Computed values

monoclinic WSn2S4Se2 [C2/m] | r2SCAN+rVV10 | mean distance from the W site to its 6 nearest neighbours: 2.476 Å
Mo4CrW5Co2 [C2/m] | DFT (r2SCAN) | mean distance from the W site to its 6 nearest neighbours: 2.516 Å
monoclinic CrWP8 [C2] | DFT (r2SCAN) | mean distance from the W site to its 6 nearest neighbours: 2.411 Å
monoclinic Nb3Mo2WC2N4 [Cm] | DFT (r2SCAN) | mean distance from the W site to its 6 nearest neighbours: 2.180 Å
monoclinic WSn3S2Se6 [P2/m] | rev-vdW-DF2 | mean distance from the W site to its 6 nearest neighbours: 2.566 Å
PtWS4 [C2/m] | r2SCAN+rVV10 | mean distance from the W site to its 6 nearest neighbours: 2.413 Å
monoclinic Mg2ScWO6 [C2/m] | DFT (r2SCAN) | mean distance from the W site to its 6 nearest neighbours: 1.968 Å
Sc3WN4 [P2/c] | DFT (r2SCAN) | mean distance from the W site to its 6 nearest neighbours: 2.202 Å
monoclinic HfZrW2C2N2 [C2/m] | DFT (r2SCAN) | mean distance from the W site to its 6 nearest neighbours: 2.204 Å
WSn3S3Se5 [Pm] | rev-vdW-DF2 | mean distance from the W site to its 6 nearest neighbours: 2.489 Å
monoclinic W3SSe5 [Cm] | r2SCAN+D3(BJ) | mean distance from the W site to its 6 nearest neighbours: 2.510 Å
ZrWSn2S8 [C2/m] | DFT (r2SCAN) | mean distance from the W site to its 6 nearest neighbours: 2.416 Å
WPt3S8 [C2/m] | rVV10 | mean distance from the W site to its 6 nearest neighbours: 2.456 Å
WHf2SSe5 [Cm] | r2SCAN+D3(BJ) | mean distance from the W site to its 6 nearest neighbours: 2.554 Å
monoclinic WPtS2Se2 [Pm] | rev-vdW-DF2 | mean distance from the W site to its 6 nearest neighbours: 2.496 Å